r2SCAN meta-GGA run on Mn at the Σ11 (332)[1-10] symmetric tilt grain boundary of fcc Cu, X_Cu substitutional at the GB, distance to GB plane 0.7 Å, one X atom per 1.20 nm² (remark: this method missed its lab check) finished: solute binding energy relative to a substitutional site in bulk Cu, negative if bound = -0.07 eV